Zn4Ta2O9 in P-3c1 | r²SCAN | hydrostatic bulk modulus 177 GPa
LiCoInF6 in P4_2nm | r2SCAN+U | mean Bader basin volume (Li) 3.0 Å³ | mean Bader basin volume (Co) 9.3 Å³ | mean Bader basin volume (In) 11.2 Å³ | mean Bader basin volume (F) 14.1 Å³
VRuB in P-62m | r²SCAN | mean interband ε2 from 800 to 2500 nm 31
Ba2Sr2Au3 in I2_13 | r²SCAN | interband ε2 (0.5 eV) 55 | interband ε2 (0.75 eV) 44 | interband ε2 (1 eV) 30 | interband ε2 (1.25 eV) 27 | interband ε2 (1.5 eV) 22 | interband ε2 (2 eV) 7.5